Simulation summary

Q: What does ωB97M-V//ωB97X-D3(BJ) give for the gas-phase oxygen transfer Cu(hfac) + N2O → CuO(hfac) + N2 (hfac: hexafluoroacetylacetonate) (remark: this method missed its lab check on activation energies; DFT didn't confirm the whole path; a far lower saddle may exist)?
A: The transition-state enthalpy at 298 K (relative to the separated reactants, triplet path, step 2 of 2) is 105.5 kJ/mol.

Q: What does PW6B95-D3(BJ)//ωB97X-D3(BJ) give for oxygen atom transfer between RhCl(PF₃)₂ and N₂O to give RhOCl(PF₃)₂ and N₂ in the gas phase (remark: the same calculation in ωB97M-V missed its lab check on activation energies; a lower saddle may exist; part of the path wasn't followed, so the barrier may be higher; a far lower saddle may exist)?
A: The transition-state enthalpy at 298 K (relative to the separated reactants, triplet path) is 164.2 kJ/mol.

Q: What does ωB97M-V//ωB97X-D3(BJ) give for the ligand redistribution AlH(CH₃)₂(g) + TiCl₄(g) → AlH(CH₃)Cl(g) + Ti(CH₃)Cl₃(g) (remark: not checked against measurements; DFT didn't confirm the whole path; the saddle lies below the separated products; a lower saddle may exist; part of the path wasn't followed, so the barrier may be higher)?
A: The transition-state enthalpy at 298 K (relative to the separated reactants, singlet path) is -23.2 kJ/mol.

Q: What does r2SCAN-D4//ωB97X-D3(BJ) give for the gas-phase oxidative addition Ru(chd)(CO)2 + PH3 → RuH(PH2)(chd)(CO)2 (chd: 1,3-cyclohexadiene) (remark: the same calculation in ωB97M-V missed its lab check on activation energies)?
A: The transition-state enthalpy at 298 K (relative to the separated reactants, singlet path, step 2 of 2) is -55.4 kJ/mol.